Compound	Case	Functional	Remark	Defect formation energy (q = +1) [eV]
amorphous AlN	oxygen substitutional on nitrogen, mean over sites, Fermi level at the valence band's top, against O2 molecules and N2 molecules	HSE06	this method failed its lab check in oxides; a learned potential made the glass	-4.61